According to PET-MAD-S 1.6 (machine-learned potential), the (11-20) facet of hexagonal Ba2AuCuAs2 in P-6m2 (d_slab = 6.6 Å) has a surface energy σ of 0.70 J/m2.
At the HISS level, the (001) surface of ThCrS3 in Pnma (11.7 Å film) (remark: not the ground state; doubtful: it includes the strain energy of another functional's geometry) shows a surface energy σ of 0.60 J/m2.